| formula | space group | case | functional | remark | result |
|---|---|---|---|---|---|
| Mg2AsN3 | Cmc21 | holes | HSE06 + SOC | - | maximum PF/τ at 300 K with a Seebeck coefficient of at least 100 μV/K in magnitude 20 ×10¹⁰ W/(m K² s) |
| monoclinic osmium digermanide (OsGe2) | C2/m, monoclinic | electrons | r2SCAN + SOC | The undoped crystal's own electrons and holes change the coefficient by 10 μV/K or more up to 10²⁰ per cm³ at 300 K, up to 10²⁰ at 600 K and up to 10²¹ at 900 K, and the second set's often at heavier doping and lower temperature too. Those values, of which some even have their sign reversed, hang on the overlap, and on giving electrons and holes the same relaxation time. HSE06 gives these bands a gap of 0.22 eV | thermopower at 900 K for a doping level of 1e+18 cm⁻³ 40 μV/K; thermopower at 900 K for a doping level of 1e+19 cm⁻³ 38 μV/K; thermopower at 900 K for a doping level of 1e+20 cm⁻³ 19 μV/K; thermopower at 900 K for a doping level of 1e+21 cm⁻³ -95 μV/K |
| Ga4GeSb2Se | I-42m | - | r2SCAN and r2SCAN+rVV10 | - | highest polar longitudinal optical phonon frequency 271 cm^-1 |
| orthorhombic SiNF | Pmn21, orthorhombic | 600 K | r2SCAN+rVV10 | - | median group velocity of heat-carrying phonons along the direction of lowest thermal conductivity 2.2 km s⁻¹; median lifetime of heat-carrying phonons along the direction of lowest thermal conductivity 6.1 ps |
| monoclinic InSbS | Cm, monoclinic | holes | r2SCAN + SOC | The undoped crystal's own electrons and holes change the coefficient by 10 μV/K or more up to 10¹⁸ per cm³ at 900 K, and the second set's often at heavier doping and lower temperature too. Those values hang on the gap, and on giving electrons and holes the same relaxation time. r2SCAN usually makes a gap too narrow. HSE06 gives these bands a gap of 1.22 eV | thermopower at 300 K for a doping level of 1e+18 cm⁻³ 512 μV/K; thermopower at 300 K for a doping level of 1e+19 cm⁻³ 314 μV/K; thermopower at 300 K for a doping level of 1e+20 cm⁻³ 125 μV/K; thermopower at 300 K for a doping level of 1e+21 cm⁻³ 28 μV/K |
| Ba2FeRuO6 | Fm-3m | at 600 K | r2SCAN+U | - | 50% thermal conductivity accumulation frequency 81 cm^-1; 90% thermal conductivity accumulation frequency 266 cm^-1 |
| rhombohedral RhScSr3O6 | R-3c, rhombohedral | O 1s core level, reference: IrO2, in space group 136 | DFT-r2SCAN | - | binding energy EB (E_VBM = 0) 529.00 eV; BE shift -1.00 eV; core-level shift in the initial-state approximation -2.27 eV; screening contribution to the core-level shift 1.27 eV |
| monoclinic KLiPO3F·H2O | P21/c, monoclinic | - | DFT-r2SCAN | without LO-TO splitting | ω_max(Γ) 3462 cm^-1 |
| antifluorite diiridium phosphide | - | - | PBEsol + SOC | - | unscreened plasma energy ħω_pl 7.2 eV; vF,rms 0.86 ×10⁶ m/s; ω_log 16 meV; λ-weighted rms phonon frequency √⟨ω²⟩ 24 meV; product λ⟨ω²⟩ of electron-phonon coupling strength and mean-square phonon energy 170 meV²; energy below which phonons contribute 50% of the EPC constant λ 17 meV |
| rhombohedral PtLi8O6 | R-3, rhombohedral | - | DFT-r2SCAN | - | cohesive energy with SOC 4.12 eV per atom |
| tetragonal AlIn3Sb4 | I-42m, tetragonal | - | r2SCAN+rVV10 and r2SCAN | - | position of the strongest infrared absorption band 295 cm^-1; highest infrared intensity among the vibrational modes 383 km/mol; sum of IR intensities 1190 km/mol; highest polar longitudinal optical phonon frequency 309 cm^-1 |
| orthorhombic nickel(II) selenate (NiSeO4) | Cmcm, orthorhombic | - | r2SCAN+U | - | one-dimensional r.m.s. amplitude of vibration of nickel atoms at 298 K 0.075 Å; one-dimensional r.m.s. amplitude of vibration of selenium atoms at 298 K 0.067 Å; one-dimensional r.m.s. amplitude of vibration of oxygen atoms at 298 K 0.088 Å |
| sulvanite Cu3NbTe4 | P-43m | at 600 K | r2SCAN+rVV10 | - | 50% thermal conductivity accumulation frequency 34 cm^-1; 90% thermal conductivity accumulation frequency 62 cm^-1 |
| orthorhombic InCu3BaS4 | Ama2, orthorhombic | Ba 3d5/2 core level | DFT-HSE06 | - | binding energy EB (E_VBM = 0) 775.32 eV |
| rhombohedral ordered Cd0.5Zn0.5Te | R3m, rhombohedral | holes | HSE06 + SOC | - | maximum PF/τ at 300 K with a Seebeck coefficient of at least 100 μV/K in magnitude 4.6 ×10¹⁰ W/(m K² s) |
| monoclinic Mg2Ca7N6 | C2/m, monoclinic | - | DFT-r2SCAN | - | rms displacement u_rms of Ca along [100] at T = 298 K 0.104 Å; u_rms(Ca) along b at 298 K 0.096 Å; rms thermal displacement of Ca atoms parallel to c at 298 K 0.102 Å; rms displacement u_rms of Mg along [100] at T = 298 K 0.081 Å; u_rms(Mg) along b at 298 K 0.083 Å; rms thermal displacement of Mg atoms parallel to c at 298 K 0.089 Å |